Crystal; Space group; System; Functional; Remark; Specific surface energy [J m⁻²]; lab value
triclinic Cs7Zn12GaSe16; P1; (1-10) face; r²SCAN+rVV10; -; 0.4; -
cubic NaBr; F-43m; (110) face; r²SCAN+rVV10; -; 0.2; NaBr (Fm-3m): surface energy = 0.178 J/m² ((001) face, extrapolated to 0 K, cleavage or contact angle)
monoclinic CuAl3PN5; P21; (10-2) face; r²SCAN; -; 1.9; -
tetragonal LaPd3Si; P4mm; (001) face; GGA-PBEsol; -; 1.3; -
rhombohedral Pt3In2P2; R-3m; (11-20) face; r²SCAN+rVV10; -; 1.3; -
cubic PtCu7; Fm-3m; (311) face; r²SCAN; -; 1.9; -
tetragonal Tl2MgO4; P4122; (001) face; r²SCAN; may be polar; 1.2; -
PbCdO3·H2O; Amm2; (013) surface; r²SCAN; -; 0.6; -
monoclinic K2WO4; C2/m; (001) face; r²SCAN; -; 0.3; -
tetragonal RbIrGa4Ge2; P4/mmm; (100) face; r²SCAN; -; 0.6; -
Tl2Sn2S5; C2/c; (010) surface; r²SCAN+rVV10; -; 0.3; -
YHf2WRe5; Cmcm; (201) surface; r²SCAN; -; 2.9; -
rhombohedral Hf5Ta3N12; R-3; (40-41) face; r²SCAN; -; 1.1; -
GaAl3Te6; P1; (11-2) surface; r²SCAN+rVV10; -; 0.5; -
orthorhombic Al5AsP4; Cmc21; (110) face; r²SCAN; -; 0.9; -
cubic LaAuSn; F-43m; (331) face; r²SCAN; may be polar; 1.1; -